Calculated properties

## In2Lu4C3At6 (space group No. 12)
PET-MAD-S 1.6 (machine-learned potential) results
remark: doubtful: it includes the strain energy of another functional's geometry
formation energy per atom: -0.65 eV atom⁻¹

## ScY2Mg (space group No. 123), (110) surface, film thickness 5.0 Å
HSE results
remark: doubtful: it includes the strain energy of another functional's geometry
surface formation energy: 0.93 J/m2

## ordered AlAs0.5Sb0.5 (space group No. 26), (010) surface, film thickness 7.2 Å
HSE results
mean NN distance: 2.514 Å
film thickness t from the outermost nuclear positions: 5.331 Å
minimum atomic pair distance r_min: 2.471 Å

## TlCdAsBr6 (space group P312), (11-20) surface, 10.4 Å film
r²SCAN results
mean NN distance: 2.597 Å
film thickness t from the outermost nuclear positions: 12.06 Å
minimum atomic pair distance r_min: 2.355 Å

## Bi2AsS2 (space group No. 12), (010) surface, film thickness 4.0 Å
HSE results
surface formation energy: 0.32 J/m2

## Sr3MgIn2, (110) film, about 9 Å thick, with Sn for the outermost In
r²SCAN results
calculated band gap: 0.00 eV

## PdCr2Te6 (space group No. 162)
HSE results
calculated band gap: 0.00 eV

## Al6PdLa2 (space group No. 164), (10-10) surface, film thickness 5.2 Å
r2SCAN+SOC results
calculated band gap: 0.00 eV

## Ga2Te5 (space group Cmc21)
SevenNet-l3i5+D3(BJ) (machine-learned potential) results
lowest ω_opt(Γ) (< 0 if imaginary): 19.16 1/cm

## CuPdLa2Ge2 (space group No. 187), neutral Pd interstitial, supercell of 24 atoms
optB88-vdW results
electronic density of states near the Fermi level (within about 0.4 eV): 0.580 states/eV per atom

## ilmenite-type LiNbO3 (space group R-3), In substituting for Nb, 1 in 8
HSE results
length of lattice vector a: 5.221 Å
unit cell dimension c: 14.40 Å
⟨dNN⟩ (dopant site, 6-fold coordination): 2.142 Å
per-atom volume change ΔV/V0: 1.660 %

## Fe2CsSe3 (space group No. 63), (110) surface, film thickness 7.4 Å
r²SCAN results
electronic density of states near the Fermi level (within about 0.2 eV): 0.510 states/eV per atom
spin polarisation near the Fermi level: 90.66 %
largest local spin magnetic moment μ_spin: 2.323 μB